1. AgCuGa2 (I-4m2): GGA-PBEsol atomic volume 15.0 Å³/atom